DFT results

VNF [Cmmm, #65]
functional: HSE06 hybrid DFT
remark: not the ground state
magnetization M: 0.3 μB per atom

MnHgS$_2$ [P3m1, #156]
functional: DFT-LDA
remark: not the ground state
magnetization M: 1.2 μB per atom

SrVBi$_2$ [I4/mmm, #139]
functional: optB88-vdW
magnetization M: 0.7 μB per atom

MnS2 [Pa-3]
functional: r2SCAN meta-GGA
magnetization M: 0.3 μB per atom

CoPd [R-3m]
functional: revTPSS
magnetization M: 1.1 μB per atom
observed: CoPd (Fm-3m): saturation moment per atom 1.16 μB (extrapolated to 0 K and infinite field, magnetic induction)

BiRuO$_3$ [R3m, #160], on the lattice of BiAlO3
functional: LDA+U
remark: doubtful
magnetization M: 0.0 μB per atom

rhombohedral Ca2LaRuO6 [No. 148]
functional: r2SCAN meta-GGA
magnetization M: 0.3 μB per atom

MnZnS$_2$ [Cm, #8], +1.5% biaxial strain in the (010) plane, other dimensions held
functional: PW91
magnetization M: 0.0 μB per atom

CaZrMn$_2$Co$_2$ [Imm2, #44], +2% biaxial strain in the (001) plane, other dimensions held
functional: DFT (PBEsol)
magnetization M: 0.9 μB per atom

cubic CaMnO$_3$
functional: LDA+U
magnetization M: 0.0 μB per atom

AuBe5-type ZrNi5 [F-43m]
functional: DFT (PBE)
remark: doubtful
magnetization M: 0.1 μB per atom

Gd$_2$GeSi$_3$ [Pnma, #62]
functional: PBE+U
magnetization M: 0.0 μB per atom

Ca$_2$HfVO$_6$ [P4/mmm, #123], on the lattice of Ca2TiVO6
functional: DFT (PBEsol)
remark: doubtful
magnetization M: 0.1 μB per atom

VReSe$_4$ [P-6m2, #187], on the lattice of MoReSe4
functional: rev-vdW-DF2
magnetization M: 0.2 μB per atom

Ru$_2$CoNi [R-3m, #166], -1.2% biaxial strain in the (11-20) plane
functional: DFT (PBEsol)
magnetization M: 0.2 μB per atom

Fe [Fd-3m]
functional: DFT (PBE)
magnetization M: 2.4 μB per atom
observed: Fe (phase not stated): saturation moment per atom 2.22 μB (bulk crystalline)

CaScMn$_2$O$_6$ [Pmn2$_1$, #31]
functional: r2SCAN meta-GGA
magnetization M: 0.7 μB per atom

Mn$_2$ZnAl [P4/mmm, #123], +0.75% shear strain between [110] and [001]
functional: DFT (PBEsol)
magnetization M: 1.2 μB per atom

BaMnSb$_2$ [I4/mmm, #139], -1.2% biaxial strain in the (100) plane
functional: DFT (PBEsol)
magnetization M: 0.0 μB per atom

Fe$_2$PO$_5$ [Imma, #74]
functional: DFT (PBEsol)
magnetization M: 0.0 μB per atom

Ba$_2$ZrRuO$_6$ [C2/m, #12], on the lattice of Sr2ZrRuO6
functional: DFT (PBE)
magnetization M: 0.2 μB per atom

MnSe [R-3m], +1.5% biaxial strain in the (0001) plane
functional: r2SCAN meta-GGA
magnetization M: 0.0 μB per atom

CrNbCSi [R3m], at 4.5 GPa
functional: DFT (PBE)
magnetization M: 0.1 μB per atom

MnNbS4 [Amm2], +2.4% biaxial strain in the (100) plane, other dimensions held
functional: rev-vdW-DF2
magnetization M: 0.0 μB per atom

Sc$_2$BiFeO$_6$ [Cm, #8], -2% biaxial strain in the (001) plane
functional: PBE+U
magnetization M: 0.5 μB per atom

PdCuNiSn [F-43m, #216], on the lattice of AgCuNiSn
functional: DFT (PBE)
magnetization M: 0.0 μB per atom

Mn3Fe3Sn2 [P-6m2], +1% biaxial strain in the (0001) plane, other dimensions held
functional: DFT (PBEsol)
magnetization M: 1.4 μB per atom

MnFePd3Ni3 [P4mm], -0.5% biaxial strain in the (001) plane
functional: DFT (PBE)
magnetization M: 1.2 μB per atom

TlCdVF$_7$ [Cmcm, #63]
functional: PBE+U
magnetization M: 0.1 μB per atom

Sr$_2$RuBiO$_6$ [P4/mmm, #123]
functional: DFT (PBE)
magnetization M: 0.3 μB per atom

Ag$_2$MnNiF$_7$ [Imma, #74]
functional: r2SCAN meta-GGA
magnetization M: 0.5 μB per atom

Mn$_5$CoO$_8$ [C2/m, #12]
functional: r2SCAN meta-GGA
magnetization M: 0.1 μB per atom